Q: What does BLYP give for Pt₃ZnPbSb in Amm2, no. 38 (remark: doubtful: it includes the strain energy of another functional's geometry)?
A: The energy of mixing from Pt3ZnSb2 and Pt3ZnPb2 in the Cmcm structure is 3.035 meV/atom.